## C2 Ga1 Ge1 Hf4 in P6̄m2
r2SCAN meta-GGA results
formation enthalpy: -0.90 eV atom⁻¹

## Au2GeSSe2 in Imm2
DFT (PBEsol) results
formation enthalpy: -0.02 eV atom⁻¹

## Ag2 Ba1 Ca1 Zn2 in P3̄m1
HSE06 hybrid DFT results
formation enthalpy: -0.25 eV atom⁻¹

## BaCaMo2O8 in I-4
r2SCAN meta-GGA results
formation enthalpy: -2.72 eV atom⁻¹

## Al3 Ga2 N2 P3 in R3m
r2SCAN meta-GGA results
formation enthalpy: -0.55 eV atom⁻¹

## CuIn4 in Pm-3m
r2SCAN-L results
formation enthalpy: 0.11 eV atom⁻¹

## In1 Se3 Y1 in R3c
DFT-LDA results
remark: doubtful: it includes the strain energy of another functional's geometry
formation enthalpy: -1.12 eV atom⁻¹

## SrYAl4 in I-4m2
r2SCAN+SOC results
formation enthalpy: -0.32 eV atom⁻¹